## C-type yttria, nearest-neighbor Hf_Y–Oᵢ pair, charge -1, on the Y site with 6 O at 2.25 to 2.33 Å, atom: O with 1 Hf at 2.06 Å, 3 Y at 2.26 to 2.29 Å and 4 O at 2.50 to 2.66 Å, part of the defect
r2SCAN ΔSCF results
remark: such values missed their lab check
ΔBE(O 1s) vs. defect-free bulk: -0.75 eV
initial-state term of ΔE_B(O 1s) (defective minus perfect crystal): -0.82 eV
core-hole screening component of the oxygen 1s XPS chemical shift vs. the defect-free crystal: 0.07 eV

## reactant complex of the gas-phase abstraction Cu(Me-amd) + NH2 → Cu(CH3NC(CH2)NCH3) + NH3, doublet; Me-amd: N,N'-dimethylacetamidinate
ωB97X-D3(BJ) results
r(C–H) of the scissile bond: 1.10 Å
MBO of the C–H bond that breaks in the reaction: 0.94
d(N–H) for the bond formed by the reaction: 6.16 Å
Mayer bond order for the nitrogen–hydrogen bond established in the course of the reaction: 0.00